Computed values

formula, space group, system, theory, remark, result
tetragonal Al₃PSb₂, "I-4m2, no. 119", under biaxial strain of -1% in the (110) plane, PBEsol, -, calculated E_gap 0.73 eV
tetragonal LaIr₂B₂C, "I4/mmm, no. 139", -, LDA, -, atomic volume 12.7 A^3/atom
monoclinic Ag₂CdGeS₃Se, "Cm, no. 8", -, LC-ωPBE, -, calculated E_gap 6.41 eV
tetragonal Li₂LuAlO₄, "I-42m, no. 121", -, PET-OMAD-S (machine-learned potential), doubtful: it relaxed to a cell whose proportions differ from the given one's by over 8%, lowest optical-branch frequency at the BZ center (negative for an imaginary mode) 160.6 cm-1
monoclinic Hg₂CdSTe₂, "Cm, no. 8", -, r2SCAN, -, lowest optical-branch frequency at the BZ center (negative for an imaginary mode) 19.29 cm-1
rhombohedral Pt₂Ag₃, "R-3m, no. 166", -, r2SCAN, -, lowest optical-branch frequency at the BZ center (negative for an imaginary mode) 34.02 cm-1
BeAg2TiSe4, I-4, -, HSE06, -, calculated E_gap 1.99 eV
trigonal In₃Al₃P₂Sb₄, "P3m1, no. 156", -, MACE-MPA-0 (machine-learned potential), without LO-TO splitting, highest phonon wavenumber at q = 0 (without LO–TO splitting) 389 cm-1
rhombohedral Ti₂PtN, "R-3m, no. 166", constrained to the Ti₂RhN lattice, r2SCAN, -, electrical resistivity at 300 K 21.6 μΩ-cm
cubic NaMoTl₂F₆, "Fm-3m, no. 225", "+2% (111) biaxial strain, out-of-plane dimension fixed", PET-OMat-S (machine-learned potential), without LO-TO splitting, highest phonon wavenumber at q = 0 (without LO–TO splitting) 476 cm-1
cubic NbMnRuIr, "F-43m, no. 216", under biaxial strain of +1% in the (111) plane, r2SCAN, -, lowest optical-branch frequency at the BZ center (negative for an imaginary mode) 172.8 cm-1
tetragonal NbRu₂Cu, "P4/mmm, no. 123", -, LDA, -, density of states within about 0.2 eV of the Fermi energy 1.036 states/eV per atom; ⟨v_F⟩ 3.110 10⁵ m/s